Simulation summary

Within DFT-PBEsol, a two-dimensional (2D) nanosheet of Ti4S4TeSe3 (remark: doubtful: the cell and its end members may not have kept one structure) is found to have an energy of mixing from TiSSe and TiSTe as such sheets of -1.042 meV/atom. Within DFT-PBEsol, a two-dimensional (2D) nanosheet of Ti4S4Te3Se (remark: doubtful: the cell and its end members may not have kept one structure) is found to have an energy of mixing from TiSSe and TiSTe as such sheets of -1.786 meV/atom.